DFT-r2SCAN predicts that a nearest-neighbor C_O–Mg_Si pair in quartz (SiO2) [P3221] (charge 0, C1 symmetry, atom: the defect's C, with 1 O and 1 Si as neighbours) (remark: the ground state's spin is unsure) has a single-atom (Einstein) wavenumber (stiffest axis, with all other atoms held) of 1067 cm-1, a single-atom (Einstein) wavenumber (middle axis, with all other atoms held) of 419 cm-1 and a single-atom (Einstein) wavenumber (softest axis, with all other atoms held) of 281 cm-1. DFT-r2SCAN predicts that a nearest-neighbor Ti_Si–C_i pair in 4H-SiC (4H polytype, charge -2, Cs symmetry, atom: the defect's C, with 1 C, 2 Si and 1 Ti as neighbours) has a single-atom (Einstein) wavenumber (stiffest axis, with all other atoms held) of 1114 cm-1, a single-atom (Einstein) wavenumber (middle axis, with all other atoms held) of 643 cm-1 and a single-atom (Einstein) wavenumber (softest axis, with all other atoms held) of 610 cm-1. PBEsol at r2SCAN's lattice gives Mg_Si in Si (charge 0, C3v but nearly Td symmetry, atom: the defect's Mg, with 4 Si as neighbours) a single-atom (Einstein) wavenumber (stiffest axis, with all other atoms held, 64-site cell, one k-point) of 289 cm-1.